Simulation summary

Calculations on CuRhSrGe<sub>2</sub> (I-4m2) with DFT-r2SCAN yield an incompressibility of 80 GPa.